DFT results

TlTiTaO$_5$ [Pnma, No. 62] | r2SCANh | net magnetic moment μ 0.00 μB/atom
CuAl$_3$Sb$_2$Se$_2$ [P$\bar{4}$m2, No. 115] | r2SCAN | net magnetic moment μ 0.00 μB/atom
half-Heusler YNiSb | r2SCAN | net magnetic moment μ 0.00 μB/atom
GaTeCl [Pnnm, No. 58] | rev-vdW-DF2 | net magnetic moment μ 0.00 μB/atom
BaCa2(CO3)2F2 [Cmcm] | HSE06 | net magnetic moment μ 0.00 μB/atom
barium hexatitanate [C2/m, No. 12] | r2SCANh | net magnetic moment μ 0.00 μB/atom
Pd$_2$Se$_3$ [Pmmn, No. 59] | r2SCAN | net magnetic moment μ 0.00 μB/atom
YInSe$_3$ [R3m, No. 160] | r2SCAN+rVV10 | net magnetic moment μ 0.00 μB/atom
ordered Mg$_{0.8}$Zn$_{0.2}$O [I4/m, No. 87] | r2SCAN | net magnetic moment μ 0.00 μB/atom
chalcopyrite ZnSiP2 [I-42d] | r2SCANh | net magnetic moment μ 0.00 μB/atom
Cu$_5$FeO$_8$ [F$\bar{4}$3m, No. 216] | r2SCAN+U | net magnetic moment μ 0.21 μB/atom
Y$_4$Si$_3$Se [I4/mmm, No. 139] | r2SCAN | net magnetic moment μ 0.00 μB/atom
CaRhBi [Pnma, No. 62] | PBEsol | net magnetic moment μ 0.00 μB/atom
Rb2TiTeO6 [R3] | r2SCAN | net magnetic moment μ 0.00 μB/atom
BaLaAlO4 [P212121] | r2SCAN+rVV10 | net magnetic moment μ 0.00 μB/atom
Ca2GeO4 [Pnma] | HSE06 | net magnetic moment μ 0.00 μB/atom
PuHg$_8$ [I4/mmm, No. 139] | r2SCAN | net magnetic moment μ 0.00 μB/atom
NaCl-type tin(II) telluride | r2SCAN | net magnetic moment μ 0.00 μB/atom
tetraarsenic pentasulfide [P2$_1$, No. 4] | r2SCAN+rVV10 | net magnetic moment μ 0.00 μB/atom
scandium sulfate [R$\bar{3}$, No. 148] | r2SCAN | net magnetic moment μ 0.00 μB/atom
BaRu4Sb12 [Im-3] | r2SCAN | net magnetic moment μ 0.00 μB/atom
NiRhTeO6 [P42nm] | r2SCAN+U (remark: the magnetic order is undecided) | net magnetic moment μ 0.33 μB/atom
BaAu$_2$SiS$_4$ [I222, No. 23] | HSE06 | net magnetic moment μ 0.00 μB/atom
Hf3Ti2Al3 [R-3m] | r2SCAN | net magnetic moment μ 0.00 μB/atom
CaCu$_4$As$_2$ [R$\bar{3}$m, No. 166] | r2SCAN | net magnetic moment μ 0.00 μB/atom
Ca$_3$HgO$_4$ [Pmmn, No. 59] | HSE06 | net magnetic moment μ 0.00 μB/atom
ordered Hf$_{0.8}$Zr$_{0.2}$C [I4/m, No. 87] | r2SCAN+rVV10 | net magnetic moment μ 0.00 μB/atom
pyrite-type zinc diselenide | HSEsol | net magnetic moment μ 0.00 μB/atom
KNaSO4 [P3m1] | r2SCAN+rVV10 | net magnetic moment μ 0.00 μB/atom
KBaCu2Te4 [I4mm] | r2SCAN+rVV10 | net magnetic moment μ 0.00 μB/atom
Rb$_2$GeP$_2$ [Ibam, No. 72] | r2SCAN+rVV10 | net magnetic moment μ 0.00 μB/atom
Mo$_3$S$_3$Br [R$\bar{3}$, No. 148] | r2SCAN+rVV10 | net magnetic moment μ 0.00 μB/atom